Simulation summary

Ba2RhAgN (space group P4/mmm), Au substituting for Ag, 1 in 6 by PBEsol => substitution energy E_sub -0.87 eV
B2BaO7Sb2 (space group R32) by DD-r2SCANH => computed widest DOS gap near the Fermi level EF 4.537 eV, computed HOMO-LUMO gap 4.537 eV
NSc2Sn(11-20) surface (space group R-3m), 9.8 Å film by PBEsol => γ_surf 1.59 J m-2
AsBi3Na4Rb8 (space group Imm2) by r²SCAN => volume per atom 41.7 Å^3/atom